Simulation summary

At the PBE0-D3(BJ)//ωB97X-D3(BJ) level, the gas-phase dissociation LaCp2H → LaCp2 + H (remark: not checked against measurements) shows a bond cleavage energy at 0 K of 2.76 eV. At the HSE06-D3(BJ)//r2SCAN+rVV10 level, the reaction H2O → OH* + H* (dissociative adsorption) on InP(110) surface without adsorbates (1.47 nm² cell) (remark: r2SCAN+rVV10 missed its lab check on barriers) shows an activation energy from the adsorbed state of 1.60 eV, a ΔE_TS with reactants at infinite separation as reference of 0.68 eV and an E_a,rev (from an intermediate) of 0.21 eV.